Calculated properties

According to r2SCAN+rVV10, HfO2:Ho (Pca2₁, 12.5% cation-site substitution, 3.12% of O sites vacant for charge balance) (no applied stress, random alloy modelled by one Hf28Ho4O62 SQS, single-domain, axis convention: 1 the longest axis, 3 parallel to P on the fluorite-referenced branch) (remark: not checked against measurements) has a piezoelectric coefficient d33 of -1.2 pm/V, a piezoelectric coefficient d31 of 2.3 pm/V, a piezoelectric coefficient d32 of -3.3 pm/V, a piezoelectric coefficient d15 of 4.5 pm/V, a piezoelectric coefficient d24 of 8.3 pm/V and an effective thin-film piezoelectric constant d33,f, clamped in plane, along c of -1.62 pm/V.

At the PBEsol level, polar orthorhombic (Pca21) Hf0.5Zr0.5O2 with Ga on 3.12% of the cation sites and F on 1.56% of the anion sites (stress-free, one quasi-random Zr16Hf15GaO63F cell, single domain, axis 1 the long one and 3 along the polarization as counted from fluorite) (remark: not checked against measurements) shows a piezoelectric coefficient d33 of -2.2 pm/V, a piezoelectric coefficient d31 of -3.4 pm/V, a piezoelectric coefficient d32 of -2.3 pm/V, a piezoelectric coefficient d15 of -4.1 pm/V, a piezoelectric coefficient d24 of 9.0 pm/V and an effective thin-film piezoelectric constant d33,f, clamped in plane, along c of -3.97 pm/V.

At the PBEsol level, polar o-HfO2 co-doped on the cation sublattice with Si (3.12%) and Ce (3.12%) (no applied stress, random alloy modelled by one Hf30SiCeO64 SQS, single-domain, axis convention: 1 the longest axis, 3 parallel to P on the fluorite-referenced branch) (remark: not checked against measurements; uncertain, as one strain is very soft) shows a piezoelectric coefficient d33 of -2.2 pm/V, a piezoelectric coefficient d31 of -4.2 pm/V, a piezoelectric coefficient d32 of -1.7 pm/V, a piezoelectric coefficient d15 of -4.4 pm/V and a piezoelectric coefficient d24 of 8.8 pm/V.

According to r2SCAN+rVV10, polar o-Hf0.5Zr0.5O2 co-doped on the cation sublattice with Mg (3.12%) and Ta (6.25%) (no applied stress, random alloy modelled by one Zr15Hf14Ta2MgO64 SQS, single-domain, axis convention: 1 the longest axis, 3 parallel to P on the fluorite-referenced branch) (remark: not checked against measurements) has a piezoelectric coefficient d33 of -2.3 pm/V, a piezoelectric coefficient d31 of -3.1 pm/V, a piezoelectric coefficient d32 of -2.3 pm/V, a piezoelectric coefficient d15 of -2.9 pm/V, a piezoelectric coefficient d24 of 7.7 pm/V and an effective thin-film piezoelectric constant d33,f, clamped in plane, along c of -3.97 pm/V.

At the LDA level, wurtzite ZnO with Li on 4.17% of the cation sites and compensating vacancies on 2.08% of the O sites (single-domain, fully relaxed Zn46Li2O47 supercell, one special quasi-random structure) (remark: the same calculation in r2SCAN+rVV10 missed its lab check) shows a piezoelectric coefficient d33 of 12.5 pm/V, a piezoelectric coefficient d31 of -6.3 pm/V, a piezoelectric coefficient d15 of -14.6 pm/V and an effective thin-film piezoelectric constant d33,f, clamped in plane, along c of 5.90 pm/V.

At the PBEsol level, Y/Cl co-substituted polar orthorhombic ZrO2, Y at 6.25% of the cation sublattice and Cl at 3.12% of the anion sublattice (no applied stress, random alloy modelled by one Zr30Y2O62Cl2 SQS, single-domain, axis convention: 1 the longest axis, 3 parallel to P on the fluorite-referenced branch) (remark: not checked against measurements) shows a piezoelectric coefficient d33 of -3.9 pm/V, a piezoelectric coefficient d31 of -2.1 pm/V, a piezoelectric coefficient d32 of -3.7 pm/V, a piezoelectric coefficient d15 of -3.2 pm/V, a piezoelectric coefficient d24 of 9.4 pm/V and an effective thin-film piezoelectric constant d33,f, clamped in plane, along c of -5.77 pm/V.

According to HSE06, wurtzite GaN with Li on 4.17% of the cation sites and Ta on 4.17% of the cation sites (stress-free, one quasi-random Ga44Li2Ta2N48 cell, single domain) (remark: the same calculation in r2SCAN+rVV10 missed its lab check) has a piezoelectric coefficient d33 of 3.2 pm/V, a piezoelectric coefficient d31 of -1.5 pm/V, a piezoelectric coefficient d15 of -2.8 pm/V and an effective thin-film piezoelectric constant d33,f, clamped in plane, along c of 2.36 pm/V.

According to r2SCAN+rVV10, wz-AlN containing Mg and Zr at overall cation-site fractions of 25% and 25%, with both dopants limited to every other (0001) cation layer (Al24Mg12Zr12N48 supercell, zero stress, monodomain) (remark: this method missed its lab check) has a piezoelectric coefficient d33 of 19.1 pm/V, a piezoelectric coefficient d31 of -7.1 pm/V, a piezoelectric coefficient d15 of -5.7 pm/V and an effective thin-film piezoelectric constant d33,f, clamped in plane, along c of 10.61 pm/V.

At the LDA level, polar orthorhombic (Pca21) Hf0.25Zr0.75O2 with Ti on 6.25% of the cation sites (stress-free, one quasi-random Zr23Hf7Ti2O64 cell, single domain, axis 1 the long one and 3 along the polarization as counted from fluorite) (remark: not checked against measurements) shows a piezoelectric coefficient d33 of -3.2 pm/V, a piezoelectric coefficient d31 of -2.1 pm/V, a piezoelectric coefficient d32 of -2.8 pm/V, a piezoelectric coefficient d15 of -3.2 pm/V, a piezoelectric coefficient d24 of 9.4 pm/V and an effective thin-film piezoelectric constant d33,f, clamped in plane, along c of -4.80 pm/V.

At the r2SCAN+rVV10 level, polar orthorhombic (Pca21) ZrO2 with Ho on 12.5% of the cation sites and compensating vacancies on 3.12% of the O sites (stress-free, one quasi-random Zr28Ho4O62 cell, single domain, axis 1 the long one and 3 along the polarization as counted from fluorite) (remark: not checked against measurements; a more distorted form of the stress-free polar phase is lower) shows a piezoelectric coefficient d33 of -2.1 pm/V, a piezoelectric coefficient d31 of 1.1 pm/V, a piezoelectric coefficient d32 of -3.3 pm/V, a piezoelectric coefficient d15 of 0.4 pm/V, a piezoelectric coefficient d24 of 11.1 pm/V and an effective thin-film piezoelectric constant d33,f, clamped in plane, along c of -2.86 pm/V.

At the r2SCAN+rVV10 level, polar o-HfO2 co-doped on the cation sublattice with Al (12.5%) and W (6.25%) (no applied stress, random alloy modelled by one Hf26Al4W2O64 SQS, single-domain, axis convention: 1 the longest axis, 3 parallel to P on the fluorite-referenced branch) (remark: not checked against measurements) shows a piezoelectric coefficient d33 of -3.3 pm/V, a piezoelectric coefficient d31 of -14.6 pm/V, a piezoelectric coefficient d32 of -2.3 pm/V, a piezoelectric coefficient d15 of -13.4 pm/V, a piezoelectric coefficient d24 of 6.4 pm/V and an effective thin-film piezoelectric constant d33,f, clamped in plane, along c of -5.85 pm/V.

At the LDA level, Y/F co-substituted polar orthorhombic Hf0.5Zr0.5O2, Y at 12.5% of the cation sublattice and F at 6.25% of the anion sublattice (no applied stress, random alloy modelled by one Hf14Zr14Y4O60F4 SQS, single-domain, axis convention: 1 the longest axis, 3 parallel to P on the fluorite-referenced branch) (remark: not checked against measurements) shows a piezoelectric coefficient d33 of -2.8 pm/V, a piezoelectric coefficient d31 of -0.7 pm/V, a piezoelectric coefficient d32 of -2.0 pm/V, a piezoelectric coefficient d15 of -1.3 pm/V, a piezoelectric coefficient d24 of 8.3 pm/V and an effective thin-film piezoelectric constant d33,f, clamped in plane, along c of -3.79 pm/V.

According to HSE06, polar o-ZrO2 co-doped on the cation sublattice with Sc (12.5%) and W (6.25%) (no applied stress, random alloy modelled by one Zr26Sc4W2O64 SQS, single-domain, axis convention: 1 the longest axis, 3 parallel to P on the fluorite-referenced branch) (remark: not checked against measurements) has a piezoelectric coefficient d33 of -2.5 pm/V, a piezoelectric coefficient d31 of -9.6 pm/V, a piezoelectric coefficient d32 of -2.6 pm/V, a piezoelectric coefficient d15 of -8.9 pm/V, a piezoelectric coefficient d24 of 5.1 pm/V and an effective thin-film piezoelectric constant d33,f, clamped in plane, along c of -5.01 pm/V.

At the r2SCAN+rVV10 level, Hf0.5Zr0.5O2:Pr (Pca2₁, 18.8% cation-site substitution, 4.69% of O sites vacant for charge balance) (no applied stress, random alloy modelled by one Hf13Zr13Pr6O61 SQS, single-domain, axis convention: 1 the longest axis, 3 parallel to P on the fluorite-referenced branch) (remark: not checked against measurements; the polar phase is strongly distorted) shows a piezoelectric coefficient d33 of -0.2 pm/V, a piezoelectric coefficient d31 of 2.5 pm/V, a piezoelectric coefficient d32 of -1.7 pm/V, a piezoelectric coefficient d15 of 4.9 pm/V, a piezoelectric coefficient d24 of 10.7 pm/V and an effective thin-film piezoelectric constant d33,f, clamped in plane, along c of -0.05 pm/V.

According to HSE06, polar orthorhombic (Pca21) HfO2 with La on 12.5% of the cation sites and compensating vacancies on 3.12% of the O sites, with the dopants filling adjacent cation planes in turn, normal to the polar phase's c axis (stress-free, Hf28La4O62 cell, single domain, axis 1 the long one and 3 along the polarization as counted from fluorite) (remark: not checked against measurements; the polar phase is strongly distorted) has a piezoelectric coefficient d33 of -1.9 pm/V, a piezoelectric coefficient d31 of -0.8 pm/V, a piezoelectric coefficient d32 of -1.1 pm/V, a piezoelectric coefficient d15 of -0.4 pm/V, a piezoelectric coefficient d24 of 5.5 pm/V and an effective thin-film piezoelectric constant d33,f, clamped in plane, along c of -2.60 pm/V.

At the LDA level, polar o-Hf0.5Zr0.5O2 co-doped on the cation sublattice with Zn (6.25%) and W (6.25%) (no applied stress, random alloy modelled by one Hf14Zr14Zn2W2O64 SQS, single-domain, axis convention: 1 the longest axis, 3 parallel to P on the fluorite-referenced branch) (remark: not checked against measurements) shows a piezoelectric coefficient d33 of -2.8 pm/V, a piezoelectric coefficient d31 of -2.7 pm/V, a piezoelectric coefficient d32 of -1.9 pm/V, a piezoelectric coefficient d15 of -2.3 pm/V, a piezoelectric coefficient d24 of 9.0 pm/V and an effective thin-film piezoelectric constant d33,f, clamped in plane, along c of -4.39 pm/V.